DFT-r2SCAN gives ScRu2Sn (Fm-3m, no. 225) a phonon-limited resistivity at 300 K along the best direction in r2SCAN of 31.88 μΩ cm, a ratio of the highest to the lowest resistivity by direction in r2SCAN of 1, a phonon-limited resistivity at 77 K by Ziman's formula in r2SCAN of 4.54 μΩ cm, a rise of the phonon-limited resistivity with temperature at 300 K in r2SCAN of 0.367 % per K, a Drude lifetime of the electrons at 300 K in r2SCAN of 10.2 fs and a plasma energy in r2SCAN of 3.88 eV.